Simulation summary

r2SCAN meta-GGA predicts that monoclinic NbLuO4 [P2/c] has a mean Lu-site bond distance (CN = 6) of 2.289 angstrom.